{"formula": "α-Al2O3", "case": "chlorine–fluorine defect pair (Cl_O–F_O), charge +1, spin 1/2, about C1 symmetry, nucleus: Al with 5 O at 1.80 to 2.20 Å, with the most spin", "xc": "DD-PBE0 on HSE06 geometries", "remark": "this charge is never the stable one", "²⁷Al C_Q [MHz]": -5.88, "site spin magnetisation (Voronoi-cell integration) [electrons]": 0.242}
{"formula": "AlN", "case": "sulfur–silicon defect pair (S_N–Si_Al), charge +1, spin 1/2, about Cs symmetry, nucleus: Al with 4 N at 1.87 to 1.90 Å, 4.94 Å from the atom with the most spin, mean of 2 alike", "xc": "r²SCAN on HSE06 geometries", "²⁷Al C_Q [MHz]": 1.92, "site spin magnetisation (Voronoi-cell integration) [electrons]": 0.007}